{"compound": "Sn3TeSe8", "space_group": "R-3m", "method": "HSE06", "high-frequency dielectric constant": 10.5, "index of refraction (n)": 3.24, "birefringence Δn": 0.919, "optical reflectivity at photon energies below E_g": 0.280, "electronic contribution to the polarizability [Å³ per formula unit]": 58.8}
{"compound": "Rb2CeSc2S6", "space_group": "C2/m", "method": "r2SCAN+rVV10", "average phonon frequency of the Rb atoms [cm⁻¹]": 79, "average phonon frequency of the Ce atoms [cm⁻¹]": 132, "average phonon frequency of the Sc atoms [cm⁻¹]": 206, "average phonon frequency of the S atoms [cm⁻¹]": 221}
{"compound": "scheelite strontium tungstate", "method": "r²SCAN", "phonon contribution to the Helmholtz free energy (T = 50 K) [meV/atom]": 66, "phonon contribution to the Helmholtz free energy (T = 100 K) [meV/atom]": 64, "phonon contribution to the Helmholtz free energy (T = 200 K) [meV/atom]": 51, "phonon contribution to the Helmholtz free energy (T = 298 K) [meV/atom]": 31, "phonon contribution to the Helmholtz free energy (T = 600 K) [meV/atom]": -67, "phonon contribution to the Helmholtz free energy (T = 1000 K) [meV/atom]": -252}
{"compound": "Cu2CdSiSe2S2", "space_group": "C2", "system": "holes", "method": "r2SCAN + SOC", "remark": "The undoped crystal's own electrons and holes change the coefficient by 10 μV/K or more up to 10¹⁸ per cm³ at 900 K, and the second set's often at heavier doping and lower temperature too. Those values hang on the gap, and on giving electrons and holes the same relaxation time. r2SCAN usually makes a gap too narrow. HSE06 gives these bands a gap of 1.85 eV", "absolute Seebeck coefficient S(T = 600 K) at doping level N = 1e+18 cm⁻³ [uV/K]": 730, "absolute Seebeck coefficient S(T = 600 K) at doping level N = 1e+19 cm⁻³ [uV/K]": 532, "absolute Seebeck coefficient S(T = 600 K) at doping level N = 1e+20 cm⁻³ [uV/K]": 339, "absolute Seebeck coefficient S(T = 600 K) at doping level N = 1e+21 cm⁻³ [uV/K]": 171}